| Compound | Symmetry | Case | Functional | Remark | Result |
|---|---|---|---|---|---|
| CaCoMnGe₂ | I4̄m2 | +1.5% equibiaxial strain in (001) | GGA-PBEsol | - | εzz (z normal to the (001) plane) -1.386 % |
| SnGeSi4 | P3m1 | at 1 GPa | PET-OMat-S (machine-learned potential) | - | atomic volume 23 Å3/atom |
| YNbGa | P4/nmm | - | GGA-PBEsol | - | electron-phonon resistivity at 300 K 33 μΩ·cm |
| Fe₆SiGe₂ | P6̄2m | - | GGA-PBEsol | - | net spin moment 1.3 μB/atom |
| Mo₃Si₂ | P4/mbm | - | HSE06 hybrid DFT | - | average DOS within approximately ±0.2 eV of the Fermi level 0.432 states/eV per atom |
| full-Heusler NbFe₂Al | Fm3̄m | - | r2SCAN meta-GGA | without LO-TO splitting | top zone-centre optical mode 349 cm^-1 |
| Hf₂SnO₆ | P3̄1m | - | MS1 | - | formation energy from the elements -2.9 eV/atom |
| PdNiAuIn | Pmmm | -3% equibiaxial strain in (001) | r2SCAN meta-GGA | - | lattice constant a 3.672 Å; unit-cell parameter b 3.889 Å; lattice parameter c 4.239 Å; calculated density 13.08 g/cc; mean nearest-neighbour (NN) spacing 2.674 Å; minimum distance from Au to its nearest neighbors 2.674 Å |
| ordered HfSe₀.₅S₀.₅ | Imma | - | GGA-PBEsol | - | average DOS within approximately ±0.2 eV of the Fermi level 0.390 states/eV per atom; Hill-averaged shear modulus GH 67.54 GPa; Hill-averaged Young's modulus 170.8 GPa; Hill-averaged Poisson ratio 0.265; polycrystalline longitudinal sound velocity 4.425 km/s; isotropic aggregate VS 2.504 km/s |
| ordered Mg₀.₅Zn₀.₅S | I4̄2d | - | r2SCAN meta-GGA | - | atomic volume 21 Å3/atom |
| NiGe | P213 | - | MS1 | doubtful: the average over energy may be far from the value at the Fermi level itself, and can even change the other way | average DOS within approximately ±0.2 eV of the Fermi level 0.396 states/eV per atom |
| PtSSe | P3̄m1 | - | sX-LDA | doubtful: the gap is so narrow that the bands may be crossed or inverted | calculated lowest direct bandgap 0.730 eV |